First-principles data

Formula, Space group, Case, Method, Computed band gap [eV]
V6CN2, P-31m, -, DFT (PBEsol), 0.00
YLaIrZn, F-43m, -, HSE06 hybrid DFT, 0.00
LiH, R3m, "-4.5% biaxial strain in (0001), no Poisson relaxation", HSE06 hybrid DFT, 4.18
Ag2CdSnS4, Pm, -, HISS, 1.02
GaAl4P2As3, Imm2, -, evGW@r²SCAN, 2.13
Mg3Zn4O7, R3m, -, HISS, 3.90
AlZr2Au3, P4/mmm, -, DFT (PBEsol), 0.00
K3ClBr2, P-3m1, at 0.5 GPa, r2SCAN meta-GGA, 5.23
LaInSe2, R-3m, -, HSE06 hybrid DFT, 1.29
Ru6GeSi2, P-6, -, HISS+SOC, 0.00
RbYIn2Cl6, R3, -, HISS, 4.56
Mn2CoSn, F-43m, [111] axis strained uniaxially by +1.2%, HSE03, 0.00
LaAgTe, P4/nmm, [100] axis strained uniaxially by +1.5%, HISS, 0.00
Ba2AlO3Br, P4/nmm, -, evGW0@r²SCAN, 4.89
Ta3WAs4, C2, -, r²SCAN+SOC, 0.00
CsCl-type RhAl, -, -, r²SCAN+rVV10, 0.00